V2PtNi8 (C2/m), (100) surface, 12.4 Å film by r2SCAN (remark: doubtful: it includes the strain energy of another functional's geometry) → γ_surf 3.03 J/m²
Zr2Mo3Si4 (P2_1/c, monoclinic), (010) surface, 6.7 Å thick film by r2SCAN+SOC (remark: doubtful: it includes the strain energy of another functional's geometry) → γ_surf 2.36 J/m²